Calculated properties

According to transition-state theory on rev-vdW-DF2//r2SCAN+rVV10 (no better than guessing on published processes), the initial uptake of tricarbonyl(trimethylenemethane)ruthenium with no inhibitor on Si(100)-(2×1), with one Cl on each dimer atom versus amorphous SiO2 with 4.1 OH per nm² (precursor at 10 Pa) (remark: this method missed its lab check on sticking probabilities; first steps on ideal surfaces, not a film's selectivity; one patch of a glass that a learned potential made; the limits are for a further step that takes 1 s or no time; the reference surface relaxed to a lower form; the slab has a lower form; this approach missed its lab check on selectivity) has a lower limit of the log10 uptake rate ratio (Cl-terminated Si/SiO2) at 250 °C of -10.6, a lower limit of the log10 uptake rate ratio (Cl-terminated Si/SiO2) at 350 °C of -8.4, a log₁₀ of the Cl-terminated Si to SiO2 uptake-rate ratio at 250 °C (upper limit) of -8.2 and a log₁₀ of the Cl-terminated Si to SiO2 uptake-rate ratio at 350 °C (upper limit) of -4.4.